[ωB97M-V//ωB97X-D3(BJ)] gas-phase ligand-exchange reaction Pt(CH3)Cl(CO)2 + Al(CH3)3 → Pt(CH3)2(CO)2 + Al(CH3)2Cl: transmission coefficient κ (Eckart tunneling, highest TS, 100 °C) = 1, transmission coefficient κ (Eckart tunneling, highest TS, 200 °C) = 1, transmission coefficient κ (Eckart tunneling, highest TS, 300 °C) = 1, transmission coefficient κ (Eckart tunneling, highest TS, 400 °C) = 1
[ωB97M-V//ωB97X-D3(BJ)] insertion WO2Cl2(g) + GeH2(g) → WO2(GeH2Cl)Cl(g): transmission coefficient κ (Eckart tunneling, highest TS, 100 °C) = 1, transmission coefficient κ (Eckart tunneling, highest TS, 200 °C) = 1, transmission coefficient κ (Eckart tunneling, highest TS, 300 °C) = 1, transmission coefficient κ (Eckart tunneling, highest TS, 400 °C) = 1
[ωB97M-V//ωB97X-D3(BJ)] gas-phase ligand-exchange reaction Nb(CH3)3Cl2 + Zn(C2H5)2 → Nb(C2H5)(CH3)2Cl2 + Zn(C2H5)(CH3): transmission coefficient κ (Eckart tunneling, highest TS, 100 °C) = 1, transmission coefficient κ (Eckart tunneling, highest TS, 200 °C) = 1, transmission coefficient κ (Eckart tunneling, highest TS, 300 °C) = 1, transmission coefficient κ (Eckart tunneling, highest TS, 400 °C) = 1
[ωB97M-V//ωB97X-D3(BJ)] gas-phase ligand-exchange reaction MoOF4 + Al(C2H5)3 → MoO(C2H5)F3 + Al(C2H5)2F: transmission coefficient κ (Eckart tunneling, highest TS, 100 °C) = 1, transmission coefficient κ (Eckart tunneling, highest TS, 200 °C) = 1, transmission coefficient κ (Eckart tunneling, highest TS, 300 °C) = 1, transmission coefficient κ (Eckart tunneling, highest TS, 400 °C) = 1
[ωB97M-V//ωB97X-D3(BJ)] gas-phase protolysis Pt(CH3)2(cod) + (CH3)3CNH2 → Pt((CH3)3CNH)(CH3)(cod) + CH4, cod: 1,5-cyclooctadiene: transmission coefficient κ (Eckart tunneling, highest TS, 100 °C) = 11, transmission coefficient κ (Eckart tunneling, highest TS, 200 °C) = 3.5, transmission coefficient κ (Eckart tunneling, highest TS, 300 °C) = 2.2, transmission coefficient κ (Eckart tunneling, highest TS, 400 °C) = 1.7
[ωB97M-V//ωB97X-D3(BJ)] gas-phase oxidative addition of PH3 to RhCl(CO) to form RhH(PH2)Cl(CO): Eckart tunnelling correction κ at 100 °C for the highest transition state in the singlet channel = 1, Eckart tunnelling correction κ at 200 °C for the highest transition state in the singlet channel = 1, Eckart tunnelling correction κ at 300 °C for the highest transition state in the singlet channel = 1, Eckart tunnelling correction κ at 400 °C for the highest transition state in the singlet channel = 1
[ωB97M-V//ωB97X-D3(BJ)] the gas-phase ligand exchange Mo(CH2CHCH2)Cp(CO)2 + SiCl4 → MoCpCl(CO)2 + SiCl3CH2CHCH2: transmission coefficient κ (Eckart tunneling, highest TS, 100 °C) = 1, transmission coefficient κ (Eckart tunneling, highest TS, 200 °C) = 1, transmission coefficient κ (Eckart tunneling, highest TS, 300 °C) = 1, transmission coefficient κ (Eckart tunneling, highest TS, 400 °C) = 1
[ωB97M-V//ωB97X-D3(BJ)] gas-phase protolysis Ta((CH3)3CN)(N(CH3)2)3 + (CH3)2NNH2 → Ta(CH3N(CH3)NH)((CH3)3CN)(N(CH3)2)2 + HN(CH3)2: transmission coefficient κ (Eckart tunneling, highest TS, 100 °C) = 2.6, transmission coefficient κ (Eckart tunneling, highest TS, 200 °C) = 1.8, transmission coefficient κ (Eckart tunneling, highest TS, 300 °C) = 1.5, transmission coefficient κ (Eckart tunneling, highest TS, 400 °C) = 1.4
[ωB97M-V//ωB97X-D3(BJ)] homogeneous gas-phase protolytic reaction between SiBr2F2 and HF producing SiBrF3 and HBr: transmission coefficient κ (Eckart tunneling, highest TS, 100 °C) = 1.1, transmission coefficient κ (Eckart tunneling, highest TS, 200 °C) = 1, transmission coefficient κ (Eckart tunneling, highest TS, 300 °C) = 1, transmission coefficient κ (Eckart tunneling, highest TS, 400 °C) = 1
[ωB97M-V//ωB97X-D3(BJ)] the gas-phase protolysis MoCl3I2 + HI → MoCl2I3 + HCl: transmission coefficient κ (Eckart tunneling, highest TS, 100 °C) = 1.2, transmission coefficient κ (Eckart tunneling, highest TS, 200 °C) = 1.1, transmission coefficient κ (Eckart tunneling, highest TS, 300 °C) = 1.1, transmission coefficient κ (Eckart tunneling, highest TS, 400 °C) = 1.1
[ωB97M-V//ωB97X-D3(BJ)] insertion SiHCl3(g) + SiHCl(g) → SiHCl2SiHCl2(g): transmission coefficient κ (Eckart tunneling, highest TS, 100 °C) = 1, transmission coefficient κ (Eckart tunneling, highest TS, 200 °C) = 1, transmission coefficient κ (Eckart tunneling, highest TS, 300 °C) = 1, transmission coefficient κ (Eckart tunneling, highest TS, 400 °C) = 1
[ωB97M-V//ωB97X-D3(BJ)] gas-phase abstraction MoO2(acac)2 + CH3 → MoO2(CH3C(O)CHC(CH2)O)(acac) + CH4, acac: acetylacetonate: transmission coefficient κ (Eckart tunneling, highest TS, 100 °C) = 7.1, transmission coefficient κ (Eckart tunneling, highest TS, 200 °C) = 3.2, transmission coefficient κ (Eckart tunneling, highest TS, 300 °C) = 2.2, transmission coefficient κ (Eckart tunneling, highest TS, 400 °C) = 1.8
[ωB97M-V//ωB97X-D3(BJ)] gas-phase abstraction reaction of Ga(CH3)3 with CF3 to give Ga(CH2)(CH3)2 and CHF3: transmission coefficient κ (Eckart tunneling, highest TS, 100 °C) = 5.9, transmission coefficient κ (Eckart tunneling, highest TS, 200 °C) = 3, transmission coefficient κ (Eckart tunneling, highest TS, 300 °C) = 2.1, transmission coefficient κ (Eckart tunneling, highest TS, 400 °C) = 1.7
[ωB97M-V//ωB97X-D3(BJ)] gas-phase oxidative addition of HBr to Rh(CH2CHCH2)(CO)2 to form RhH(CH2CHCH2)Br(CO)2: transmission coefficient κ (Eckart tunneling, highest TS, 100 °C) = 1, transmission coefficient κ (Eckart tunneling, highest TS, 200 °C) = 1, transmission coefficient κ (Eckart tunneling, highest TS, 300 °C) = 1, transmission coefficient κ (Eckart tunneling, highest TS, 400 °C) = 1
[ωB97M-V//ωB97X-D3(BJ)] gas-phase ligand-exchange reaction WO(CH3)2F2 + Al(CH3)3 → WO(CH3)3F + Al(CH3)2F: transmission coefficient κ (Eckart tunneling, highest TS, 100 °C) = 1, transmission coefficient κ (Eckart tunneling, highest TS, 200 °C) = 1, transmission coefficient κ (Eckart tunneling, highest TS, 300 °C) = 1, transmission coefficient κ (Eckart tunneling, highest TS, 400 °C) = 1